Computed values

compound	space group	system	method	remark	result
3R-MoS₂	R3m	arsenic interstitial	r2SCAN+rVV10 with HSE06 band edges	a lower state may be missing; a further charge may be stable	lowest stable charge -1 e
P4mm BaTiO₃(001) slab between two MoO₂-terminated SrMoO₃(001) electrodes held at the same potential	-	17 cation planes thick, ending in BaO, cubic perovskite SrMoO3 strained to fit the film, abrupt single-domain model, at the interface that the polarization points away from	r2SCAN+rVV10	not checked against measurements	distance from the film's outermost cations to the electrode's first plane 2.15 Å; buckling of the electrode's first plane 0.06 Å; Bader charge of the nearer half of the electrode -0.26 e/nm²; mean Bader charge of the film's outermost O -1.24 e; greatest height of the film's O beyond its outermost cations 0.11 Å
rutile TiO₂ supercell (8 formula units) containing 1 oxygen vacancy and 2 Ga substituting for Ti	-	pseudomorphic (110) film on MoO₂, lowest-energy arrangement identified, space group P1, parent rutile axes, a ≤ b	PBEsol on r2SCAN+rVV10 geometries	this method missed its lab check; for one orientation of the dopants	optical permittivity along a 5.49; optical permittivity along b 5.50; optical permittivity along c 6.53
AlN	-	tungsten dopant on an aluminum site, atoms exchanged with reservoirs of the pure elements	r2SCAN with HSE06 band edges	not checked against measurements	formation energy with Fermi level in mid gap 5.30 eV; most stable charge with Fermi level in mid gap 1 e
amorphous Si₄₄O₆₆ (SiOₓ, x = 1.5)	-	one H2O molecule, at the transition state in the bottleneck of one simulation cell, within a ring of 7 Si and 6 O, centered 1.92 Å from the nearest atom of the unperturbed glass, shortest contact H···O 1.60 Å	r2SCAN+rVV10	the glass is a bond-switching model	Bader charge of the molecule -0.03 e; longest bond length in the molecule 0.975 Å; largest displacement of an atom of the glass 0.62 Å; strain energy of the glass 0.70 eV
layer of adsorbed I atoms on Mo/Si-terminated tetragonal MoSi₂(110)	-	1.25 nm² of surface per periodic cell	r2SCAN+rVV10//rev-vdW-DF2	not checked against measurements	mean formation energy per adsorbate (5.6 per nm², against I2(g)) -1.85 eV; mean formation energy per adsorbate (6.4 per nm², against I2(g)) -1.66 eV; mean formation energy per adsorbate (7.2 per nm², against I2(g)) -1.52 eV
single Ag atom on free-standing graphene with a six-atom vacancy (one ring removed) whose 6 edge atoms are each terminated by one F	-	-	rev-vdW-DF2 on r2SCAN+rVV10 geometries	not checked against measurements	barrier to pass through the sheet from where it lands 1.93 eV
gaseous WOCl4(C2H4)	-	name: tetrachloro(ethylene)oxotungsten	r2SCAN-D4//ωB97X-D3(BJ)	not checked against measurements	vertical ionization energy 10.06 eV; adiabatic ionization energy (the cation is rearranged) 9.10 eV; vertical electron affinity 2.98 eV; adiabatic electron affinity 3.27 eV; anion vertical detachment energy 3.42 eV